{"compound": "V4OF11", "space_group": "P1", "method": "r²SCAN+U shifted to the HSE06 gap", "onset of direct absorption at 1 per μm [eV]": 2.86, "theoretical onset above band gap [eV]": 0.07, "onset of direct absorption at 10 per μm [eV]": 3.02, "direct absorption at 589 nm [per μm]": 0.00, "efficiency of an ideal solar cell 0.5 μm thick by direct absorption [%]": 6.2}